| crystal | symmetry | case | theory | calculated E_gap [eV] | measured |
|---|---|---|---|---|---|
| InPO4 | I-4 | - | HSE12s | 5.61 | InPO4 (Cmcm): band gap = 3.8 eV |
| tetragonal FeSi2 | - | (110) slab, film 11.4 angstroms in thickness | HSE | 0.00 | bulk FeSi2 (Cmce): band gap = 0.87 eV (direct, optical absorption) |